Simulation summary

[GGA-PBE] hexagonal LiO, neutral Li vacancy (VLi) (site 2 of 2), oxygen-rich, 32 atoms/cell: defect formation energy = 0.44 eV
[PBE+D3(BJ)] tetragonal SnSiO4 (space group P-42_1m), neutral Si vacancy (VSi), 24 atoms per supercell, pure elements as reference (remark: doubtful: it includes the strain energy of another functional's geometry): defect formation energy = 13.03 eV
[AM05] orthorhombic PtNi3Si4 (space group Pmc2_1), neutral native Pt interstitial (Pt_i), 32 atoms per supercell, pure elements as reference (remark: doubtful: it includes the strain energy of another functional's geometry): defect formation energy = 0.00 eV
[LAK] magnesite (MgCO3) (space group R-3c), neutral O vacancy, 40-atom cell, from the pure elements (remark: doubtful: it includes the strain energy of another functional's geometry): defect formation energy = 5.34 eV
[LDA] orthorhombic Ir7Pt (space group Cmmm), neutral Pt vacancy (VPt), iridium-rich, 32 atoms/cell (remark: doubtful: it includes the strain energy of another functional's geometry): defect formation energy = 3.28 eV
[PET-OMat-S (machine-learned potential)] wurtzite BN, neutral B vacancy (VB), boron-rich, 36 atoms/cell: defect formation energy = 8.00 eV
[PET-OMat-S (machine-learned potential)] trigonal InGaAlN3 (space group P3m1), neutral Ga-on-Al antisite (GaAl) (site 1 of 2), 36 atoms per supercell, pure elements as reference: defect formation energy = 1.74 eV
[LDA] B2 CoAl (space group Pm-3m), neutral Co vacancy, 32-atom cell, Al-rich (remark: doubtful: it includes the strain energy of another functional's geometry): defect formation energy = 0.13 eV
[GGA-PBEsol] tetragonal HfZrO4 (space group P-4m2), neutral native Zr interstitial (Zr_i), 24 atoms per supercell, pure elements as reference (remark: doubtful): defect formation energy = 2.90 eV
[GGA-PBEsol] trigonal Pb6SSe3Te2 (space group P3m1), neutral S-on-Se antisite (SSe) (site 1 of 3), 48 atoms per supercell, pure elements as reference: defect formation energy = 0.02 eV
[GGA-PBE] rhombohedral InGaCuO4 (space group R3m), neutral In vacancy (VIn), 28 atoms per supercell, pure elements as reference: defect formation energy = 5.33 eV
[GGA-PBEsol] rhombohedral In2GaAlAs4 (space group R3m), neutral Ga-on-As antisite (GaAs) (next to 1 Al and 3 In), 32 atoms per supercell, pure elements as reference (remark: doubtful): defect formation energy = 1.73 eV
[LDA] monoclinic NiWO4 (space group P2/c), neutral W-on-Ni antisite (WNi), 24 atoms per supercell, pure elements as reference (remark: not the ground state; doubtful: it includes the strain energy of another functional's geometry): defect formation energy = -1.45 eV
[r²SCAN] rhombohedral LiSbS3 (space group R3c), neutral S vacancy (VS), 30 atoms per supercell, pure elements as reference (remark: doubtful: it includes the strain energy of another functional's geometry): defect formation energy = 0.03 eV
[r²SCAN] Ga2NP (space group P3m1), neutral N vacancy (site 1 of 2), 32-atom cell, from the pure elements: defect formation energy = 2.84 eV
[GGA-PBE] α-B (space group R-3m), neutral monovacancy (VB) (7-fold site), 48 atoms per supercell, pure elements as reference (remark: doubtful: it includes the strain energy of another functional's geometry): defect formation energy = 3.14 eV